Calculated properties

bare bixbyite Y2O3(111), surface Y atom (bonded to 5 O, and to 2 O of the adsorbate; 1.1 Å below the adsorbate-free surface's top heavy atom) beside reacted acetylacetone (enol) (split into C5H7O2 (on Y) and H (on O)), coverage 0.52 per nm²
functional: r2SCAN+rVV10
remark: other products may be lower
shortest bond length Y-O: 2.23 Å
longest bond length Y-O: 2.38 Å
shortest bond length Y-O (to the adsorbate): 2.42 Å
longest bond length Y-O (to the adsorbate): 2.57 Å